* In-Ga-Zn oxide (amorphous, 2:3:1 metal atomic ratio), O atom (bonded to 3 Ga; 2.76 Å from the defect) at interstitial H (charge +1; as a hydroxyl; nearest metals Ga at 2.4 Å, Ga at 2.6 Å, In at 2.7 Å, Ga at 2.8 Å and Ga at 3.0 Å): r2SCAN (remark: such values missed their lab check; a learned potential made the glass) ¹⁷O NMR quadrupolar coupling parameter C_Q 4.82 MHz, electric-field-gradient (EFG) asymmetry η 0.56
* In-Ga-Zn oxide (amorphous, 1:4:1 metal atomic ratio), O atom (bonded to 2 Ga and 2 Zn at 1.87 to 2.23 Å), quenched, defect-free, sample ID 6: LAK on r2SCAN geometries (remark: such values missed their lab check; a learned potential made the glass) ¹⁷O NMR quadrupolar coupling parameter C_Q 3.86 MHz
* amorphous In-Ga oxide (In:Ga = 1:2), O atom (neighbours Ga at 1.91 Å (which has 4 O), Ga at 1.92 Å (4 O), In at 2.26 Å (5 O); 1.64 Å from the defect) at an O vacancy (charge +2; the missing O was bonded to 3 Ga; nearest metals Ga at 1.9 Å, Ga at 2.1 Å, Ga at 2.4 Å, Ga at 3.1 Å and In at 3.3 Å): HSE06 on r2SCAN geometries (remark: such values missed their lab check; a learned potential made the glass; the sign means little, as η is near 1) ¹⁷O NMR quadrupolar coupling parameter C_Q 4.96 MHz, electric-field-gradient (EFG) asymmetry η 0.89
* amorphous In-Ga-Zn oxide (In:Ga:Zn = 4:2:3), O atom (bonded to 2 In and 2 Zn; 3.18 Å from the defect) at an O vacancy with one H 2.2 Å away (charge -1; as H on metal; the missing O was bonded to 2 In and 2 Ga; the metals nearest to the vacant site are In at 1.5 Å, Zn at 1.7 Å, In at 2.3 Å, Ga at 2.8 Å and Ga at 3.7 Å): r2SCAN (remark: such values missed their lab check; a learned potential made the glass; metals trap two of the electrons, and in HSE06 such forms are almost never as stable as charge +1) ¹⁷O NMR quadrupolar coupling parameter C_Q 1.15 MHz, electric-field-gradient (EFG) asymmetry η 0.45
* a-In-Ga-O (cation ratio In:Ga = 2:1), O atom (bonded to 4 In; 3.49 Å from the defect) at an O vacancy holding two H (charge 0; as two H on metals; the missing O was bonded to 2 In and 1 Ga; nearest metals Ga at 1.9 Å, In at 2.0 Å, In at 2.1 Å, In at 3.4 Å and In at 3.8 Å): HSE06 on r2SCAN geometries (remark: such values missed their lab check; a learned potential made the glass; the structure isn't a minimum in HSE06; includes a lasting rearrangement of the glass) ¹⁷O NMR quadrupolar coupling parameter C_Q 2.34 MHz
* amorphous In-Ga-Zn oxide (In:Ga:Zn = 4:1:1), O atom (bonded to 4 In at 2.13 to 2.31 Å), defect-free, quenched sample 6: LAK on r2SCAN geometries (remark: such values missed their lab check; a learned potential made the glass) ¹⁷O NMR quadrupolar coupling parameter C_Q 2.10 MHz
* a-In-Ga-O (cation ratio In:Ga = 3:1), O atom (bonded to 3 In; 3.43 Å from the defect) at an O vacancy holding two H (charge 0; as two H on metals; the missing O was bonded to 3 In and 1 Ga; nearest metals In at 2.1 Å, Ga at 2.2 Å, In at 2.3 Å, In at 2.4 Å and In at 3.3 Å): r2SCAN (remark: such values missed their lab check; a learned potential made the glass) ¹⁷O NMR quadrupolar coupling parameter C_Q 4.03 MHz, electric-field-gradient (EFG) asymmetry η 0.42
* a-Ga-Zn-O (cation ratio Ga:Zn = 1:5), O atom (neighbours Zn at 2.00 Å (which has 4 O), Zn at 2.01 Å (4 O), Zn at 2.05 Å (4 O), Zn at 2.06 Å (4 O); 2.86 Å from the defect) at an O vacancy (charge +2; the missing O was bonded to 1 Ga and 3 Zn; nearest metals Zn at 2.2 Å, Zn at 2.4 Å, Zn at 2.8 Å, Ga at 2.9 Å and Ga at 3.1 Å): r2SCAN (remark: such values missed their lab check; a learned potential made the glass; includes a lasting rearrangement of the glass) ¹⁷O NMR quadrupolar coupling parameter C_Q -0.85 MHz, electric-field-gradient (EFG) asymmetry η 0.70
* a-Ga-Zn-O (cation ratio Ga:Zn = 2:1), O atom (bonded to 2 Ga and 1 Zn; 3.47 Å from the defect) at interstitial H (charge -1; as a hydroxyl; nearest metals Ga at 2.5 Å, Zn at 2.5 Å, Ga at 2.5 Å, Ga at 2.7 Å and Ga at 2.8 Å): HSE06 on r2SCAN geometries (remark: such values missed their lab check; a learned potential made the glass; metals trap two of the electrons) ¹⁷O NMR quadrupolar coupling parameter C_Q 4.66 MHz
* In-Ga-Zn oxide (amorphous, 3:2:1 metal atomic ratio), O atom (bonded to 3 Ga; 2.40 Å from the defect) at an O vacancy with one H 2.3 Å away (charge -1; as H on metal; the missing O was bonded to 2 In and 2 Ga; the metals nearest to the vacant site are In at 1.8 Å, Ga at 2.2 Å, In at 2.4 Å, Ga at 2.4 Å and In at 2.8 Å): r2SCAN (remark: such values missed their lab check; a learned potential made the glass; metals trap two of the electrons, and in HSE06 such forms are almost never as stable as charge +1) ¹⁷O NMR quadrupolar coupling parameter C_Q 5.49 MHz, electric-field-gradient (EFG) asymmetry η 0.46
* amorphous Ga2O3 (a-Ga2O3), O atom (bonded to 3 Ga; 4.00 Å from the defect) (the higher in coupling of 2 such) at interstitial H (charge -1; as a hydroxyl; nearest metals Ga at 2.4 Å, Ga at 2.6 Å, Ga at 3.0 Å, Ga at 3.4 Å and Ga at 3.4 Å): r2SCAN (remark: such values missed their lab check; a learned potential made the glass; metals trap two of the electrons; includes a lasting rearrangement of the glass) ¹⁷O NMR quadrupolar coupling parameter C_Q 6.18 MHz, electric-field-gradient (EFG) asymmetry η 0.47
* a-In-Zn-O (cation ratio In:Zn = 5:1), O atom (bonded to 3 In and 1 Zn at 2.14 to 2.25 Å), quenched, defect-free, sample ID 6: r2SCAN with semicore states (remark: such values missed their lab check; a learned potential made the glass) ¹⁷O NMR quadrupolar coupling parameter C_Q 2.21 MHz